Simulation summary

At the transition-state theory on rev-vdW-DF2//r2SCAN+rVV10 level, the reaction PH3(g) + H* → PH2* + H2(g) (exchange with a surface group; the two bonds swap partners) at a surface Si atom on hydrogen-passivated silicon (001) 2×1 surface at −3.0% strain parallel to the surface (A = 2.22 nm² per surface cell) (remark: not checked against measurements) shows a log10 of the number of barrier crossings per second per free site from the gas at 1 Torr, 400 °C of -11.0, a log10 of the number of barrier crossings per second per free site from the gas at 1 Torr, 600 °C of -7.8, a log10 of the number of barrier crossings per second per free site from the gas at 1 Torr, 800 °C of -5.7 and a log10 of the number of barrier crossings per second per free site from the gas at 1 Torr, 1000 °C of -4.2. According to optB88-vdW on rev-vdW-DF2 geometries, an ordered monolayer of the thiol C12H23F3S (R-SH → RS* + H*, R = 12,12,12-trifluorododecyl, H* on a surface anion) on pristine m-HfO2(-111) (remark: this kind of calculation missed its lab check; at one density or more, protons moved, so the layer isn't quite the equation's product) has a packing density with the lower energy per molecule (2.29 vs. 4.58) of 2.29 molecules/nm². According to r2SCAN+rVV10, the Na_Sn defect in tetragonal SnO has a net atomic charge of Na from Bader analysis, defect charge state -1 of 0.86 e. At the ωB97M-V/SMD//B3LYP-D4 with no outer waters level, aqueous [In(NH2OH)(H2O)5]³⁺ (octahedral, singlet, ligand bound by 1 O on N, protonated at amine N; ligand, in any protonation state: hydroxylamine) shows a partial charge on In from IAO population analysis of 1.73 e, a NH2OH ligand group charge from intrinsic atomic orbital analysis of 0.29 e, an IAO group charge averaged over the water ligands of 0.20 e and a maximum hydrogen IAO charge of 0.451 e. At the rev-vdW-DF2 level, H_Si in CoSi2(111) (Si-terminated, top-plane site) (H sits at the side of the vacancy, whose formation is included) (remark: metastable, as the impurity lies lower away from the site) shows a perpendicular height of hydrogen measured from the outermost atoms of the clean surface of -0.42 Å, a deviation of the hydrogen atom from the regular lattice position of 1.00 Å, a shortest d(H–Si) of 1.70 Å, a shortest d(H–Co) of 1.85 Å, an AIM atomic charge q_H of -0.41 e and a maximum host-atom displacement of 0.08 Å. At the transition-state theory on rev-vdW-DF2//r2SCAN+rVV10 level, the reaction AsH3(g) → AsH2* + H* (dissociative adsorption) at the two atoms of one dimer (bare Ge and bare Ge) on clean Ge-terminated Si(001)-(2×1) (A = 2.36 nm² per surface cell) (remark: r2SCAN+rVV10 missed its lab check on barriers) shows a log10 of the surface reaction rate constant in s⁻¹, starting from the adsorbed state, at 800 °C of 9.3 and a log10 of the surface reaction rate constant in s⁻¹, starting from the adsorbed state, at 1000 °C of 9.8. At the HSE06 + one-dimensional multiphonon theory level, the V_Si defect in sinoite (Si2N2O) (spin magnetic moments of 0 and 1 μB in charge states 0 and -1, respectively, metastable in charge state -1) (remark: one charge is never the lowest (negative U); other routes probably dominate; such values missed their lab check badly, and real capture can be far faster) shows a direct multiphonon-emission cross section for valence-band hole capture at 300 K, q = -1 of 1.7e-20 cm², a direct multiphonon-emission cross section for valence-band hole capture at 150 K, q = -1 of 1.7e-20 cm², a direct multiphonon-emission cross section for valence-band hole capture at 450 K, q = -1 of 3.8e-20 cm², a hole capture coefficient Cp at 300 K by direct multiphonon capture, initial charge state -1 of 1.3e-13 cm³/s and a thermal activation energy of σp near 300 K, hole capture by the defect in charge state -1 of 0.03 eV. At the ωB97M-V with measured sublimation enthalpies level, the reaction Rh(EtCp)(CO)2(g) + 37/2 O3(g) → Rh(s) + 7 CO2(g) + 2 CO(g) + 37/2 O2(g) + 9/2 H2O(g) (remark: this method missed its lab check) shows a heat of reaction at 298 K (ΔH) of -74.45 eV. At the rev-vdW-DF2//r2SCAN+rVV10 level, the reaction [C6H6N]* + HfCp2Cl2 → Cl* + [C6H6N]Hf(C5H5)2Cl (HfCp2Cl2 = dichlorobis(cyclopentadienyl)hafnium) at a full inhibitor layer of aniline (bound by aniline → C6H6N* + ½ H2; 5.4 per nm²) on bare copper(111) (A = 1.48 nm² per cell) (remark: not checked against measurements; a higher saddle may lie on the way; a surface atom is drawn up, over an unknown barrier; an inhibitor lifts off the surface, over an unknown barrier; an unconfirmed saddle) shows a ΔE‡ relative to the separated reactants of 1.38 eV and an activation barrier from the adsorbed state of 1.80 eV. At the ωB97M-V//r2SCAN+rVV10 level, the etch step (*CH2)(*O)2SiF + H(g) → (*O)2SiF• + *CH3 (H• breaking the Si-C back bond, from the C side; CH2 in place of one of the site's O neighbours) on α-cristobalite SiO2(101) with 4.9 single silanols per nm² (1.63 nm² cell) (remark: r2SCAN+rVV10 missed its lab check on barriers; semilocal DFT tends to lower or remove radicals' barriers; the product probably lies well above its usual form) shows an Eb,rev of 1.25 eV. At the rev-vdW-DF2 level, S in place of one Mo atom 4.6 Å below the Mo(100) surface shows a perpendicular height of sulfur measured from the outermost atoms of the clean surface of -4.50 Å, a deviation of the sulfur atom from the regular lattice position of 0.34 Å, a shortest d(S–Mo) of 2.47 Å, an AIM atomic charge q_S of -0.92 e and a maximum host-atom displacement of 0.08 Å. At the r2SCAN level, LiTaO3 [R3c] (LiNbO3-type structure, in tension along [2-1-10], other stresses relaxed) shows a true stress at 1% tensile strain of 2.11 GPa, a true stress at 2.5% tensile strain of 5.16 GPa, a true stress at 5% tensile strain of 9.77 GPa, a true stress at 7.5% tensile strain of 13.0 GPa, a true stress at 8.1% tensile strain of 13.1 GPa and a true stress at 8.8% tensile strain of 13.0 GPa. At the r2SCAN + Landauer transport level, the interface formed by the (0001) surface of hcp ruthenium and the (111) surface of fcc rhodium (bottom-up, ≤ 0.3% lattice strain, aligned close-packed directions) (remark: this method missed its lab check; an idealized interface; it has moments that may be an artifact) shows a RA of 0.340 fΩ m², a R̄ (incident from bottom Ru) of 31.4 %, a mean electron reflectance for downward incidence from the upper Rh of 47.3 % and a ballistic Landauer conductance per unit area of 1.156 ×10¹⁵ S/m². According to r2SCAN-D4//ωB97X-D3(BJ), the product complex of the gas-phase ligand exchange BBr3 + AlH3 → BHBr2 + AlH2Br (singlet) (remark: not checked against measurements) has a H_rel (298 K, separated reactants as zero) of -224.4 kJ mol⁻¹. At the rev-vdW-DF2 level, one adsorbed Ag atom on the bare (10-10) surface of AlN (unreacted on the surface) (remark: the same calculation in r2SCAN+rVV10 missed its lab check) shows a binding energy relative to the free atom (positive = bound) of 1.44 eV. According to ωB97M-V//ωB97X-D3(BJ), the appearance of O⁺ from gaseous SOBr2 under electron impact (co-products: SBr2 + 2 e⁻) (remark: not checked against measurements) has a thermodynamic energy threshold E_thr at 0 K of 17.91 eV. According to r2SCAN, bulk Si (Fd-3m) containing As_Si defects at a site fraction of 1.85% (9.2×10²⁰ cm⁻³) (host at its undoped r2SCAN lattice constants, with an ordered array of neutral impurities) has an average relative lattice constant change expected on relaxing the supercell of 0.003 % and a solute lattice expansion coefficient (linear strain per solute number density) of 0.03 Å^3. According to B2GP-PLYP-D3(BJ)//ωB97X-D3(BJ), the gas-phase ion-pair formation e⁻ + CH2=NH → H2CN⁺ (rearranged) + H⁻ + e⁻ (parent molecule: methanimine) (remark: not checked against measurements) has a thermodynamic energy threshold E_thr at 0 K of 10.47 eV. According to r2SCAN+rVV10, a short-circuited Rh(111)/wurtzite Al0.67Sc0.33N(0001)/Rh(111) capacitor (monodomain layer 8 cation planes thick, lower-fraction cation ordered into zigzag chains, abrupt junctions, fcc Rh strained to be commensurate with the layer, plane index rising toward the interface P points to) (remark: not checked against measurements) has an out-of-plane polar cation–anion displacement in cation layer 1 of 0.47 Å, an out-of-plane polar cation–anion displacement in cation layer 2 of 0.50 Å, an out-of-plane polar cation–anion displacement in cation layer 3 of 0.51 Å, an out-of-plane polar cation–anion displacement in cation layer 4 of 0.51 Å, an out-of-plane polar cation–anion displacement in cation layer 5 of 0.51 Å and an out-of-plane polar cation–anion displacement in cation layer 6 of 0.50 Å. According to r2SCAN (VASP), Ca on In's site at the coherent twin boundary on (111) in InP [F-43m] (a rotation twin, charge -1, relative to its site in the bulk on the polar fault's lower-energy side) (remark: not checked against measurements; uncertain by about 0.005 eV from the potential step across the fault) has a relative energy of the site in a hexagonally stacked layer 1.3 Å from the fault centre towards the anion-terminated face of -0.034 eV, an E_seg (cubic stacking, 2.1 Å from the fault midplane toward the cation face) of -0.031 eV, a relative defect energy ΔE at a cubic (k) site 4.7 Å from the fault mid-plane towards the anion-polar face of -0.003 eV and an E_seg (cubic stacking, 5.6 Å from the fault midplane toward the cation face) of 0.015 eV. At the harmonic transition-state theory on r2SCAN+rVV10//rev-vdW-DF2 level, the surface reaction Ta(CH3O)3(NH)(a) → Ta(CH3O)3N(a) + H(a) on the N termination of ε-TaN(10-11) (remark: the same calculation in rev-vdW-DF2 missed its lab check on barriers) shows a log10 k_fwd (s⁻¹) at 200 °C of 6.3, a log10 k_fwd (s⁻¹) at 300 °C of 7.6, a log10 k_fwd (s⁻¹) at 400 °C of 8.5 and a log10 kb (s⁻¹ per site, unit coverages) at 300 °C of -2.3. At the optB88-vdW//rev-vdW-DF2 level, SiCl3CH2CHCH2_ad → SiCl2CH2CHCH2_ad + Cl_ad on PtSi (011) (Si-terminated, axes b < a < c) (remark: not checked against measurements) shows a ΔEr (each adsorbed species calculated separately) of -0.93 eV. According to PBEsol on HSE06 geometries, the model's 33 O atoms bonded to three Hf in the amorphous HfO2 in a stack of HfO2/SiO2/Si(001) structure with nitridation of the SiO2 layer (remark: atoms' shifts narrowly missed their lab check; one small model of the interface; includes this model's interface dipole) has an initial-state ⟨ΔBE⟩ of O 1s vs. the interior average of the amorphous SiO2 on top of the channel of -0.06 eV, a lowest oxygen 1s binding-energy shift without final-state effects, measured from the mean line position inside the amorphous SiO2 on the channel's upper surface of -0.62 eV and a maximum O 1s BE shift without core-hole relaxation, w.r.t. the mean inside the a-SiO2 on the channel's top side of 0.51 eV. At the HISS level, a normal Si–Si bond in the vicinity of the Si0.75Ge0.25(001)/SiO2 interface (Si0.75Ge0.25 at the in-plane lattice constant of Si) (1.6 Å into the Si0.75Ge0.25 from interface 1, total charge 0, reaction: Si-Si + HF → Si-F + H-Si) (remark: one path at one site in one model; the products have a lower arrangement; not checked against measurements) shows an EFS − E(site⁰) − E(HF, gas) of 0.23 eV. At the r2SCAN + Kubo-Greenwood on PBEsol geometries level, randomly placed Mo atoms on Al sites in cubic RuAl [Pm-3m] (24% of Al sites, equivalent to 11.8 per 100 total lattice sites, no thermal vibrations, isotropic average) (remark: not checked against measurements) shows a residual electrical resistivity of 152 μΩ-cm and a residual electrical resistivity normalized by defect concentration of 13 μΩ cm per % of sites. According to DD-PBE0, an O vacancy in amorphous Ga-Zn oxide (Ga:Zn = 1:1) (162-atom sample no. 8, Fermi level at the conduction band minimum, against ½O2) (remark: a learned potential made the glass; not checked against measurements) has a defect formation energy at the lowest-energy site, q = +2 of 3.76 eV and a defect formation energy at the lowest-energy site, q = 0 of 3.07 eV. At the r2SCAN-D4//ωB97X-D3(BJ) level, gaseous WCl3⁻ (quintet, anion of: tungsten trichloride) (remark: the triplet is spin-contaminated, so the true gap may differ much) shows an E(triplet) − E(quintet) of 0.42 eV. According to PBEsol on HSE06 geometries, Si_Ga–F_i in monoclinic InGaZnO4 [P2/m] (row-ordered Ga/Zn, q = +1, S = 1/2, approximately C1 symmetry) (remark: a lower, rearranged state exists) has a net spin magnetization summed over all F sites of 0.04 electrons, a net spin magnetization summed over all Ga sites of 0.00 electrons, a net spin magnetization summed over all In sites of 0.00 electrons, a net spin magnetization summed over all O sites of 0.92 electrons, a net spin magnetization summed over all Si sites of 0.00 electrons and a net spin magnetization summed over all Zn sites of 0.04 electrons. According to transition-state theory on rev-vdW-DF2//r2SCAN+rVV10, MoCl5 adsorbed on a full inhibitor layer of butanethiol (bound by BuSH + OH* → C4H9S* + H2O; 4.1 per nm²) on amorphous WO3 surface bearing 4.1 OH groups per square nanometer, a model of the native oxide on W metal (A = 1.46 nm² per cell) (remark: not checked against measurements; one patch of a glass that a learned potential made; with estimated vibrations) has a base-10 logarithm of the rate constant for desorption of the intact molecule in s⁻¹ at 250 °C of 12.6. According to B3LYP-D4/C-PCM, the INT2 structure on the aqueous-phase pathway for In–N scission of In(OH)F(H2O)-NHIn(OH)2(H2O) (a molecular model of InN) by the HF2⁻ anion (3 further explicit waters, etchant at 1 mol/L, a path on which the metal first binds the new group; at this point: with the bond whole and a new group other than water on the metal) has an internuclear distance of the scissile In–N bond to the leaving group of 2.197 Å. At the r2SCAN+rVV10 level, a 3-layer stack of GaSe in AbbA CaaC AbbA stacking (site letters run upward through the stack, cations lowercase and anions uppercase) (remark: not checked against measurements) shows an avg. ESP at layer 2 atoms minus avg. ESP at layer 1 atoms (bottom-up numbering) of 25.5 mV, an interlayer charge transfer (electrons moving from layer 1 up to layer 2) of -0.73 ×10¹² cm⁻², an avg. ESP at layer 3 atoms minus avg. ESP at layer 2 atoms (bottom-up numbering) of -25.5 mV and an interlayer charge transfer (electrons moving from layer 2 up to layer 3) of 0.73 ×10¹² cm⁻². At the r2SCAN level, the tetragonal (P42/nmc) phase of Hf0.5Zr0.5O2 doped with Mg on 3.12% of cation sites, with 1.56% of the O sites vacant for charge compensation (coherent with the (001) plane of the polar phase at -2% biaxial strain, in its own most stable orientation, one SQS supercell (Zr16Hf15MgO63)) (remark: the same calculation in r2SCAN+rVV10 missed its lab check; the tetragonal cell has distorted in this method) shows an energy difference from the polar Pca2_1 film, E − E_film(Pca2_1) of 32.5 meV per formula unit.